Computed values

## Ru(0001) surface reaction step Al(CH₃)₃Cl(s) + RuCl₃(s) → Al(CH₃)₂Cl(s) + Ru(CH₃)Cl₃(s), with (s) denoting an adsorbed surface species
harmonic transition-state theory on r2SCAN+rVV10//rev-vdW-DF2 results
remark: the same calculation in rev-vdW-DF2 missed its lab check on barriers; a bond is so stretched that an adsorbate may be little more than its pieces; the barrier may be far too high, as the path may not begin at the reactant's lowest pose; the path may not begin at the reactant's pose; only an estimate, as no saddle converged
log10 of the forward rate constant in s⁻¹ (200 °C, per site at unit coverages): -2.9
log10 of the forward rate constant in s⁻¹ (300 °C, per site at unit coverages): 0.1
log10 of the forward rate constant in s⁻¹ (400 °C, per site at unit coverages): 2.2